LaPd<sub>2</sub>Ag<sub>3</sub> in P6/mmm; r2SCAN; C11 158 GPa; C12 86.9 GPa; C13 70.0 GPa; C33 177 GPa; C44 34.6 GPa